Computed values

Ru3Sb2 in P-3m1 / RPA@r2SCAN / ΔEf: 0.16 eV per atom
CdSiBr6 in No. 148 / SG4 / ΔEf: -0.69 eV per atom